DFT results

zinc blende Al0.75Sc0.25N doped with 2.08% B on the cation sites (stress-free, Al35Sc12BN48 SQS supercell, one configuration) was studied in r2SCAN+rVV10, where its mean Bader net atomic charge on aluminum equals 2.48 e, its mean Bader net atomic charge on scandium equals 1.86 e, its mean Bader net atomic charge on boron equals 2.16 e and its mean Bader net atomic charge on nitrogen equals -2.32 e.
Within r2SCAN+rVV10, the layered hexagonal polymorph of Al0.67Sc0.33N (kept unbuckled) containing 4.17% calcium in its cation sublattice and 4.17% oxygen in its anion sublattice (stress-free, Al30Sc16Ca2N46O2 SQS supercell, one configuration) is found to have a mean Bader net atomic charge on aluminum of 2.51 e, a mean Bader net atomic charge on scandium of 1.89 e, a mean Bader net atomic charge on calcium of 1.42 e, a mean Bader net atomic charge on nitrogen of -2.29 e and a mean Bader net atomic charge on oxygen of -1.55 e.
Within r2SCAN+rVV10, AlN with 25% cation-site Sc doping in the layered-hexagonal (h-BN-type) phase, layers held planar (in-plane lattice fixed to that of wurtzite (0001) at +2% biaxial strain, one Al36Sc12N48 special quasirandom structure) is found to have a mean Bader net atomic charge on aluminum of 2.52 e, a mean Bader net atomic charge on scandium of 1.86 e and a mean Bader net atomic charge on nitrogen of -2.35 e.
Within r2SCAN+rVV10, aluminum- and cerium-doped Pca2_1 HfO2 with the two dopants on 6.25% and 3.12% of the cation sites respectively and 1.56% of the O sites vacant for charge compensation (stress-free, Hf29Al2CeO63 SQS supercell, one configuration) is found to have a mean Bader net atomic charge on aluminum of 2.60 e, a mean Bader net atomic charge on hafnium of 2.73 e, a mean Bader net atomic charge on cerium of 2.37 e and a mean Bader net atomic charge on oxygen of -1.38 e.
Within r2SCAN+rVV10, AlN with 41.7% cation-site Sc doping in the layered-hexagonal (h-BN-type) phase, layers held planar (in-plane lattice fixed to that of wurtzite (0001) at +1% biaxial strain, one Al28Sc20N48 special quasirandom structure) is found to have a mean Bader net atomic charge on aluminum of 2.51 e, a mean Bader net atomic charge on scandium of 1.86 e and a mean Bader net atomic charge on nitrogen of -2.24 e.
wurtzite AlN containing 33.3 at.% chromium relative to total cations (stress-free, Al32Cr16N48 SQS supercell, one configuration) was studied in r2SCAN+rVV10, where its mean Bader net atomic charge on aluminum equals 2.50 e, its mean Bader net atomic charge on chromium equals 1.55 e and its mean Bader net atomic charge on nitrogen equals -2.18 e.
layered hexagonal (held flat) AlN with B on 8.33% of the cation sites (clamped to the wurtzite phase's (0001) plane at -3% biaxial strain, one quasi-random Al44B4N48 cell) was studied in r2SCAN+rVV10, where its mean Bader net atomic charge on aluminum equals 2.51 e, its mean Bader net atomic charge on boron equals 2.31 e and its mean Bader net atomic charge on nitrogen equals -2.50 e.
Within r2SCAN+rVV10, Hf,C-codoped wurtzite Al0.75Sc0.25N with 8.33% of the cation sites occupied by Hf and 8.33% of the anion sites by C (stress-free, Al32Sc12Hf4C4N44 SQS supercell, one configuration) is found to have a mean Bader net atomic charge on aluminum of 2.48 e, a mean Bader net atomic charge on hafnium of 2.28 e, a mean Bader net atomic charge on scandium of 1.88 e, a mean Bader net atomic charge on nitrogen of -2.28 e and a mean Bader net atomic charge on carbon of -2.70 e.
Within r2SCAN+rVV10, germanium-doped zinc blende AlN, 18.8% of cation sites, with vacancy compensation on 6.25% of cation sites (stress-free, Al36Ge9N48 SQS supercell, one configuration) is found to have a mean Bader net atomic charge on aluminum of 2.49 e, a mean Bader net atomic charge on germanium of 2.06 e and a mean Bader net atomic charge on nitrogen of -2.26 e.
Within r2SCAN+rVV10, magnesium- and titanium-codoped wurtzite AlN, with 25% and 25% of cation sites occupied, respectively (stress-free, Al24Mg12Ti12N48 SQS supercell, one configuration) is found to have a mean Bader net atomic charge on aluminum of 2.50 e, a mean Bader net atomic charge on magnesium of 1.70 e, a mean Bader net atomic charge on titanium of 2.03 e and a mean Bader net atomic charge on nitrogen of -2.18 e.
zinc blende AlN with Be on 16.7% of the cation sites and Hf on 16.7% of the cation sites (stress-free, one quasi-random Al32Be8Hf8N48 cell) was studied in r2SCAN+rVV10, where its mean Bader net atomic charge on aluminum equals 2.49 e, its mean Bader net atomic charge on hafnium equals 2.29 e, its mean Bader net atomic charge on beryllium equals 1.73 e and its mean Bader net atomic charge on nitrogen equals -2.33 e.
Within r2SCAN+rVV10, wurtzite Al0.67Sc0.33N with B on 16.7% of the cation sites ((0001) film at -3% biaxial strain, one quasi-random Al24Sc16B8N48 cell) is found to have a mean Bader net atomic charge on aluminum of 2.50 e, a mean Bader net atomic charge on scandium of 1.87 e, a mean Bader net atomic charge on boron of 2.23 e and a mean Bader net atomic charge on nitrogen of -2.24 e.
Within r2SCAN+rVV10, the wurtzite polymorph of Al0.75Sc0.25N with As substituting for 2.08 of every 100 anions (stress-free, Al36Sc12N47As SQS supercell, one configuration) is found to have a mean Bader net atomic charge on aluminum of 2.49 e, a mean Bader net atomic charge on scandium of 1.89 e, a mean Bader net atomic charge on nitrogen of -2.34 e and a mean Bader net atomic charge on arsenic of -2.15 e.
cubic rocksalt (B1) Al0.67Sc0.33N with 16.7% boron substitution on the cation sublattice (stress-free, Al24Sc16B8N48 SQS supercell, one configuration) was studied in r2SCAN+rVV10, where its mean Bader net atomic charge on aluminum equals 2.52 e, its mean Bader net atomic charge on scandium equals 1.90 e, its mean Bader net atomic charge on boron equals 2.25 e and its mean Bader net atomic charge on nitrogen equals -2.27 e.
Within r2SCAN+rVV10, zincblende AlN with 2.08% of the cations replaced by Mg and 2.08% of the anions by O (stress-free, Al47MgN47O SQS supercell, one configuration) is found to have a mean Bader net atomic charge on aluminum of 2.49 e, a mean Bader net atomic charge on magnesium of 1.69 e, a mean Bader net atomic charge on nitrogen of -2.49 e and a mean Bader net atomic charge on oxygen of -1.78 e.
Within r2SCAN+rVV10, wurtzite AlN with Sr on 12.5% of the cation sites and Zr on 12.5% of the cation sites (stress-free, one quasi-random Al36Sr6Zr6N48 cell) is found to have a mean Bader net atomic charge on aluminum of 2.48 e, a mean Bader net atomic charge on zirconium of 2.27 e, a mean Bader net atomic charge on strontium of 1.41 e and a mean Bader net atomic charge on nitrogen of -2.32 e.